Computed values

1. Al3B8 (Fmmm): DFT (r2SCAN) total magnetic moment per atom 0.0 μB per atom
2. NiCuSi (P63/mmc): DFT (r2SCAN) total magnetic moment per atom 0.0 μB per atom